First-principles data

Within PBE0-D3(BJ) on r2SCAN+rVV10 geometries, the reaction Si-H + HBr → Si-Br + H2 of one molecule with one Si-H bond in hydrogenated amorphous silicon carbide (SiC:H) with 42% H (modelled as Si40C44H60) (at one 1.49 Å bond picked as typical, with the attacked Si bonded to 2 H and 2 C, and the leaving H to 1 Si) (remark: the same calculation in r2SCAN+rVV10 missed its lab check on reaction energies; the glass is a bond-switching model) is found to have a reaction energy (from the free gas and the empty glass, with the by-product removed to the gas, negative if favourable) of -0.21 eV.
Within HSE06-D3(BJ)//r2SCAN+rVV10, the reaction O-H* + O-Fe(C5H5)* → (O)2Fe* + CpH (later ligand exchange; following O-H* + FeCp2 → O-Fe(C5H5)* + CpH; the grafted Fe is bonded to one O and one OH of the surface) on amorphous SiO₂ with a surface OH concentration of 4.1 per nm² (1.45 nm² cell) (remark: not checked against measurements; its electronic state is in doubt; one patch of a glass that a learned potential made) is found to have a reaction energy (to the separated products, at the best site found) of 0.96 eV.
Within HSE06-D3(BJ)//r2SCAN+rVV10, the reaction Cl* + H* → HCl(g) (recombinative desorption) at two top atoms that face each other across a trough (Ge-Cl and Sn-H) on otherwise H-covered Ge(110) (1.36 nm² cell) (remark: not checked against measurements) is found to have a reaction energy (to the separated products) of 2.15 eV.
Within r2SCAN+rVV10//rev-vdW-DF2, the reaction Hf(MeCp)2(NH)* + H* → Hf(MeCp)(NH)* + MeCpH* on Hf/N-terminated HfN(100) (MeCpH: 1-methylcyclopentadiene) (remark: this method puts whole depositions too far uphill; an adsorbate's ring lies on the surface, and has nearly left its metal) is found to have a reaction energy (each species adsorbed separately) of 0.51 eV.
Within r2SCAN+rVV10//rev-vdW-DF2, dissociation of adsorbed CHCHNH₂ into CHCHNH* and H* on Al-terminated NiAl(100) (remark: not checked against measurements) is found to have a reaction energy (each species adsorbed separately) of -0.45 eV.
Within rev-vdW-DF2, the reaction Zr(cyclo[CCHCHCHCH])(Cp)* → Zr(Cp)* + cyclo[CCHCHCHCH]* on Al-terminated D023-ZrAl3(110) (remark: this method puts whole depositions too far uphill; an adsorbate's ring lies on the surface, and has nearly left its metal) is found to have a reaction energy (each species adsorbed separately) of 0.19 eV.
The reaction Si2Cl6 → SiCl3* + SiCl3* (dissociative adsorption; SiCl3 = trichlorosilyl) on bare rutile TiO₂(110) (1.15 nm² cell) was studied in rev-vdW-DF2//r2SCAN+rVV10 (remark: not checked against measurements; sensitive to the slab's thickness), where its reaction energy (from the separated reactants to the product) equals -1.41 eV.
The reaction Si-N + HCl → Si-Cl + H-N of one molecule with one Si-N bond in Hf₂Si₂O₅N₂ in the amorphous state (at one 1.72 Å bond picked as typical, with the attacked Si bonded to 2 O and 2 N, and the leaving N to 3 Si at angles of 109° and 128° to the bond) was studied in r2SCAN on r2SCAN+rVV10 geometries (remark: the same calculation in r2SCAN+rVV10 missed its lab check on reaction energies; a learned potential made the glass; other bonds change too; the search is unsure in glasses with a metal; the attacked bond doesn't fully break), where its reaction energy (from the free gas and the empty glass, negative if favourable) equals 1.05 eV.
Within rev-vdW-DF2, CN_ads → C_ads + N_ads on Mo(321) (C precoverage = 9.0 nm⁻²) (1.11 nm² cell) (remark: not checked against measurements; the surface itself rearranges; the search may have missed a lower arrangement of the layer; may include a further rebuilding of the surface) is found to have a reaction energy (each species adsorbed separately) of -0.71 eV.
Within RPBE//r2SCAN+rVV10, the reaction SiH2(NHtBu)2 → SiH2(NHtBu)* + NHtBu* (dissociative adsorption) on bare α-Al2O3(0001) (1.37 nm² cell) (remark: not checked against measurements) is found to have a reaction energy (from the separated reactants to the product, at the best site found) of -1.03 eV.
Within RPBE//rev-vdW-DF2, the reaction acac* → CH3C(CH)O* + CH3CO* on Ir(100) (acac: acetylacetonate) (remark: not checked against measurements) is found to have a reaction energy (each species adsorbed separately) of -0.70 eV.
Within RPBE//r2SCAN+rVV10, the etch step *RuF3 + *F → RuF4(g) (the Ru is an adatom, and takes F from the terrace) on RuAl(110) with 9.0 fluorine atoms per square nanometre on the terrace (1.00 nm² cell) (remark: not checked against measurements; its electronic state is in doubt; r2SCAN+rVV10's magnetism here may be an artefact; the initial surface has a lower form) is found to have a reaction energy (to the adsorbed product in its lowest form found) of 0.73 eV.
the elementary step CHCHCH* → CHCHC* + H* on the Al/Cu-terminated θ-CuAl₂(101) surface was studied in rev-vdW-DF2 (remark: not checked against measurements; the surface itself rearranges), where its reaction energy (each species adsorbed separately) equals 0.17 eV.
Within rev-vdW-DF2, the reaction ZrCp2Cl2* + H* → ZrCp2Cl* + HCl* on Si-terminated ZrSi2(021) (axes c < a < b) (remark: this method puts whole depositions too far uphill) is found to have a reaction energy (each species adsorbed separately) of 1.63 eV.
Within optB88-vdW//rev-vdW-DF2, the reaction HCOOH* → HCO* + OH* on Ru(10-15) precovered with 1.8 PhEt per nm² (1.69 nm² cell, PhEt: ethylbenzene) (remark: not checked against measurements; an adsorbed state may be short-lived) is found to have a reaction energy (each species adsorbed separately) of -0.76 eV.
Within HSE06-D3(BJ)//r2SCAN+rVV10, the ligand transfer F* + Si(CH3)3(NMe2) → NMe2* + SiF(CH3)3, which hands NMe2 to the added Al atom (originally bonded to 5 F) on alpha-AlF₃ (011̄2) slab with one surplus AlF₃ formula unit on the surface (1.92 nm² cell) (remark: not checked against measurements; the product has a lower form) is found to have a reaction energy (from the separated reactants to the separated products) of 0.88 eV and a desorption energy of the gaseous product of 1.64 eV.
Within RPBE//rev-vdW-DF2, the reaction CH3C(CH)NCCHN* → CH2C(CH)NCCHN* + H* on Co/Si-terminated CoSi2(110) (remark: not checked against measurements) is found to have a reaction energy (each species adsorbed separately) of 0.87 eV.
The reaction Al-O + NH3 → Al-NH2 + H-O of one molecule with one Al-O bond in Al₃O₃N in the amorphous state (lowest found in a search over such bonds) was studied in r2SCAN on r2SCAN+rVV10 geometries (remark: the same calculation in r2SCAN+rVV10 missed its lab check on reaction energies; a learned potential made the glass; the search is unsure in glasses with a metal; the attacked bond doesn't fully break), where its reaction energy (from the free gas and the empty glass, negative if favourable) equals 0.36 eV.
Within r2SCAN+rVV10, the etch step Cl2(g) → Cl (on 2 Au) + Cl (on 3 Au) (Cl2 breaking its Cl-Cl bond) on (111)-oriented gold with a clean surface (1.16 nm² cell) (remark: not checked against measurements) is found to have a reaction energy (from the separated reactants to the product) of -2.70 eV.
Si₂H₆* → 2 SiH₃* on mixed Ni/Si-terminated NiSi(111) with 1.7 CH₂CHCH₂/nm² preadsorbed (1.16 nm² cell) was studied in RPBE//rev-vdW-DF2 (remark: not checked against measurements; an adsorbed state may be short-lived; it may split as it lands), where its reaction energy (each species adsorbed separately) equals -1.33 eV.
The reaction Ge-Se + NH3 → Ge-NH2 + H-Se of one molecule with one Ge-Se bond in amorphous GeSe (at one 2.5 Å bond picked for a low transition state, with the attacked Ge bonded to 2 Se, and the leaving Se to 2 Ge at an angle of 93° to the bond) was studied in r2SCAN+rVV10 (remark: this method missed its lab check on reaction energies; a learned potential made the glass; the attacked bond doesn't fully break), where its reaction energy (from the free gas and the empty glass, negative if favourable) equals 1.07 eV.
The reaction O-H* + BCl3 → O-BCl2* + HCl (first ligand exchange) on hydroxylated monoclinic HfO₂(1̄11) surface bearing 2.3 terminal OH, 2.3 bridging OH and 2.3 H₂O per nm² (1.31 nm² cell) was studied in HSE06-D3(BJ)//r2SCAN+rVV10 (remark: not checked against measurements), where its reaction energy (from the separated reactants to the separated products, at the best site found) equals -1.84 eV.
Within RPBE//r2SCAN+rVV10, the etch step F2(g) → F (on a further H) + F (on the site's own Si), with the surface's Si-Si (the named bond) and Si-H parted, which frees HF, with the surface's Si-Si formed (the first reaction of F2 near the Si-Si back bond of (*Si)(*SiH)2SiF) on Si(110) surface with each topmost Si atom bonded to one H atom (1.25 nm² cell) (remark: not checked against measurements) is found to have a reaction energy (from the separated reactants to the product) of -5.55 eV.
dissociation of adsorbed CH₃CH₂CH₂C into CH₃CH₂CHC* and H* on Al-terminated Ni₂Al₃(101̄1) was studied in r2SCAN+rVV10//rev-vdW-DF2 (remark: not checked against measurements), where its reaction energy (each species adsorbed separately) equals 0.31 eV.
the SiH₂I₂* → SiH₂I* + I* step on Si-terminated NiSi₂(111) at a CH₂CHCH₂ precoverage of 5.2 nm⁻² (1.15 nm² cell) was studied in RPBE//rev-vdW-DF2 (remark: not checked against measurements; the surface itself rearranges; the layer has a lower arrangement that the search missed; the search may have missed a lower arrangement of the layer), where its reaction energy (each species adsorbed separately) equals 0.99 eV.
Within RPBE//rev-vdW-DF2, the reaction Si2H6* + Cl* → SiH3SiH2* + HCl* on Si-terminated MnP-type RhSi(011) (axes b < a < c) precovered with 8.8 Cl per nm² (1.58 nm² cell) (remark: not checked against measurements; an adsorbed state may be short-lived) is found to have a reaction energy (each species adsorbed separately) of 0.43 eV.
The reaction SiH3* + H* → SiH4(g) (recombinative desorption) at two neighbouring top atoms (N-SiH3 and N-H) on otherwise H-covered GaN(000-1) (H on three top atoms in four, 1.05 nm² cell) was studied in r2SCAN+rVV10 (remark: not checked against measurements), where its reaction energy (to the separated products) equals 5.23 eV.
Within r2SCAN+rVV10//rev-vdW-DF2, the reaction TiO(CH3CH(CH3)O)3* → Ti(CH3CH(CH3)O)3* + O* on N/Ti-terminated TiN(100) (remark: this method puts whole depositions too far uphill) is found to have a reaction energy (each species adsorbed separately) of 2.12 eV.
Within r2SCAN+rVV10//rev-vdW-DF2, the reaction SiClF3* → SiClF2* + F* on Si-terminated Mo5Si3(110) (remark: not checked against measurements) is found to have a reaction energy (each species adsorbed separately) of -0.48 eV.
Within r2SCAN+rVV10//rev-vdW-DF2, the H-transfer step from adsorbed AlH₃ to the Pt(111) surface, AlH₃* → AlH₂* + H* (remark: this method puts whole depositions too far uphill; a bond is so stretched that an adsorbate may be little more than its pieces) is found to have a reaction energy (each species adsorbed separately) of -0.30 eV.
dissociation of adsorbed Rh(C₂H₄) into Rh* and C₂H₄* on Rh(100) was studied in RPBE//rev-vdW-DF2 (remark: this method puts whole depositions too far uphill), where its reaction energy (each species adsorbed separately) equals 0.33 eV.
Within rev-vdW-DF2, the reaction TiCl* → Ti* + Cl* on Al-terminated Al₃Ti(110) precovered with 5.7 Al(CH₃) per nm² (1.4 nm² cell) (remark: this method puts whole depositions too far uphill; the layer rearranges into a lower form than its reference; an adsorbed state may be short-lived; the layer has a lower arrangement that the search missed; the search may have missed a lower arrangement of the layer) is found to have a reaction energy (each species adsorbed separately) of 0.39 eV.